Simulation summary

Task: estimate the DFT (PBEsol) result for a (100)-oriented slab of SnMgN2 (thickness ≈ 9 Å, indexed as {10-10} in the underlying hexagonal cell, Si substituted for the outermost Sn).
Answer: nearest-neighbor distance averaged over all atoms 1.905 angstrom, distance between the outermost atomic planes 6.643 angstrom and nearest-neighbour distance from a substitution site to the rest of the slab 1.659 angstrom

Q: What does DFT (PBEsol) give for S at the Te position (S_Te) in Pd3Te4 [Fd-3m] (dopant: S, 3.12%)?
A: The mean density of states in a window of roughly ±0.4 eV centred on EF is 0.538 states/eV per atom.

Task: estimate the MS0 result for AlGaSb2(110) surface [I-42d] (17.4 Å thick layer) (remark: doubtful: it includes the strain energy of another functional's geometry).
Answer: surface energy γ 0.66 J m-2

Task: estimate the HSE06 hybrid DFT result for Sn3Cu2(0001) surface [P63/mmc] (6.3 Å thick layer).
Answer: mean density of states in a window of roughly ±0.2 eV centred on EF 0.540 states/eV per atom

Task: estimate the mBEEF result for Al2InTiN4 [Pm] (remark: doubtful: it includes the strain energy of another functional's geometry).
Answer: ΔH_mix relative to TiAlN2 (P3m1) and InAlN2 (P3m1) 39.64 meV/atom

Task: estimate the DFT (PBEsol) result for Cd substituting for Cu in Cu2O3 [Fdd2] (1 in 12).
Answer: energy of substitution -0.02 eV

Task: estimate the DFT-LDA result for a sheet of Hf2S3Se [P21/m] (2 layers).
Answer: computed electronic band gap 0.75 eV

Q: What does HSE06 hybrid DFT give for RbLi2F3 [I4/mmm]?
A: The computed electronic band gap is 9.29 eV.

Task: estimate the DFT-LDA result for FeHf4(100) surface [I4/m] (3.8 Å thick layer).
Answer: WF 3.45 eV

Task: estimate the r2SCAN+rVV10 result for Pd2Co3Fe [P-3m1] (remark: doubtful: it includes the strain energy of another functional's geometry).
Answer: E_form 0.06 eV/atom

Q: What does DFT (PBEsol) give for Co4ZrP2(001) surface [P42/mnm] (3.5 Å thick layer)?
A: The nearest-neighbor distance averaged over all atoms is 2.256 angstrom, the slab thickness between the outermost nuclei is 2.138 angstrom and the shortest interatomic distance d_min is 2.193 angstrom.

Q: What does r2SCAN meta-GGA give for MgCa2BaSe4 [Cmcm]?
A: The length of lattice vector a is 4.280 angstrom, the lattice constant b is 14.43 angstrom and the cell parameter along the c axis is 14.65 angstrom.

Task: estimate the HSE06 hybrid DFT result for the (100) surface of BaPdO3 [C2/m] (19.5 Å film).
Answer: computed electronic band gap 3.21 eV

Task: estimate the DFT (PBEsol) result for Rh at the Ta position (Rh_Ta) in Ta2O5 [Cmmm] (1 out of 12).
Answer: energy of substitution 8.99 eV

Q: What does r2SCAN meta-GGA give for Zn at the Fe position (Zn_Fe) in L10 PtFe (dopant: Zn, 25%)?
A: The length of lattice vector a is 2.783 angstrom, the cell parameter along the c axis is 3.628 angstrom, the mean dopant–neighbour distance over the 12 closest atoms is 2.712 angstrom and the change in cell volume per atom is 0.962 %.

Q: What does r2SCAN meta-GGA give for BaSr2CrF8 [P-1]?
A: The E_form is -3.80 eV/atom.